DFT results

## MnPtNi [P3m1]
DFT (PBEsol) results
remark: not the ground state
ρ: 13.08 g/cc
mean nearest-neighbour distance: 2.515 angstrom
unit cell dimension a: 2.704 angstrom
length of lattice vector c: 6.192 angstrom
mean distance between the platinum site and the 12 closest atoms: 2.683 angstrom

## AgNbN2 [R-3m]
DFT (r2SCAN) results
ρ: 7.544 g/cc
mean nearest-neighbour distance: 2.230 angstrom
unit cell dimension a: 3.135 angstrom
length of lattice vector c: 17.75 angstrom
mean distance between the silver site and the 6 closest atoms: 2.620 angstrom

## FeCoGa2 [P21]
DFT (PBEsol) results
ρ: 8.600 g/cc
mean nearest-neighbour distance: 2.377 angstrom
unit cell dimension a: 4.627 angstrom
b lattice parameter: 4.574 angstrom
length of lattice vector c: 4.639 angstrom
lattice angle β of the conventional cell: 90.27 deg

## WTiS3Se [P3m1]
PBE+D3(BJ) results
ρ: 6.088 g/cc
mean nearest-neighbour distance: 2.430 angstrom
unit cell dimension a: 3.246 angstrom
length of lattice vector c: 12.16 angstrom
mean distance between the titanium site and the 6 closest atoms: 2.462 angstrom